r²SCAN predicts that NaFe2O3 [P-3m1] has a theoretical density of 4.89 g/cm³, an E_hull (compound itself excluded from the hull) of 75 meV/atom, a cohesive energy E_c of 4.75 eV/atom and a D(E_F) of 0.35 per eV per atom. HSE06+D3 predicts that the niobium vanadium oxide NbVO4 [I4_1md, no. 109] has a calculated energy gap of 2.4 eV. r²SCAN predicts that the strontium zirconium rhenium oxide Sr2ZrReO6 [C2/m, no. 12] has a magnetization M of 0.0 μB per atom. HSE predicts that Cs2Cu4ClF11 [C2, no. 5] has a magnetization M of 0.0 μB per atom.